{"formula": "Pd3HgH", "sg": "Pm-3m, no. 221", "xc": "DFT-r2SCAN", "formation energy [eV per atom]": -0.2}
{"formula": "BaLa2In2Se7", "sg": "Pbam, no. 55", "xc": "r2SCAN+rVV10", "formation energy [eV per atom]": -1.7}